{"compound": "C8H12MnN2O4S", "space_group": "Pmc21, #26", "method": "r2SCAN+rVV10", "max. phonon frequency [cm⁻¹]": 3506, "highest zone-centre LO frequency [cm⁻¹]": 3506}
{"compound": "Tm(OH)2Cl", "space_group": "P21/m, #11", "method": "r2SCAN+rVV10", "max. phonon frequency [cm⁻¹]": 3714, "highest zone-centre LO frequency [cm⁻¹]": 3714, "mean vibrational frequency [cm⁻¹]": 748, "Debye temperature from the mean lattice vibrational frequency [K]": 1435, "largest phonon band gap [cm⁻¹]": 2786, "zero-point energy correction [meV/atom]": 139.2}
{"compound": "MgTe", "space_group": "R-3m", "measured": "MgTe (phase not stated): zone-centre LO phonon 292 cm⁻¹ (300 K, Raman spectroscopy)", "method": "r2SCAN+rVV10", "max. phonon frequency [cm⁻¹]": 302, "highest zone-centre LO frequency [cm⁻¹]": 298, "mean vibrational frequency [cm⁻¹]": 159, "Debye temperature from the mean lattice vibrational frequency [K]": 304, "largest phonon band gap [cm⁻¹]": 68, "zero-point energy correction [meV/atom]": 29.5}
{"compound": "CoMn2O6", "space_group": "C2/m, #12", "method": "r2SCAN+U+rVV10", "max. phonon frequency [cm⁻¹]": 703, "highest zone-centre LO frequency [cm⁻¹]": 703, "mean vibrational frequency [cm⁻¹]": 447, "Debye temperature from the mean lattice vibrational frequency [K]": 858, "largest phonon band gap [cm⁻¹]": 0, "zero-point energy correction [meV/atom]": 83.2}
{"compound": "SrCaS2", "space_group": "P4/nmm", "method": "r2SCAN+rVV10", "max. phonon frequency [cm⁻¹]": 344, "highest zone-centre LO frequency [cm⁻¹]": 344, "mean vibrational frequency [cm⁻¹]": 181, "Debye temperature from the mean lattice vibrational frequency [K]": 347, "largest phonon band gap [cm⁻¹]": 0, "zero-point energy correction [meV/atom]": 33.6}
{"compound": "Fe2TiO5", "space_group": "Cmcm", "method": "r2SCAN+U", "max. phonon frequency [cm⁻¹]": 822, "highest zone-centre LO frequency [cm⁻¹]": 822, "mean vibrational frequency [cm⁻¹]": 371, "Debye temperature from the mean lattice vibrational frequency [K]": 712, "largest phonon band gap [cm⁻¹]": 0, "zero-point energy correction [meV/atom]": 69.0}
{"compound": "PrRh2Ge2", "space_group": "I4/mmm", "method": "r2SCAN", "max. phonon frequency [cm⁻¹]": 255, "mean vibrational frequency [cm⁻¹]": 161, "Debye temperature from the mean lattice vibrational frequency [K]": 309, "largest phonon band gap [cm⁻¹]": 35, "zero-point energy correction [meV/atom]": 29.9, "specific heat cv at 298 K [kJ/(kg K)]": 0.240}
{"compound": "BaMg2Sb2", "space_group": "P-3m1, #164", "method": "r2SCAN+rVV10", "max. phonon frequency [cm⁻¹]": 269, "highest zone-centre LO frequency [cm⁻¹]": 265, "mean vibrational frequency [cm⁻¹]": 141, "Debye temperature from the mean lattice vibrational frequency [K]": 271, "largest phonon band gap [cm⁻¹]": 52, "zero-point energy correction [meV/atom]": 26.3}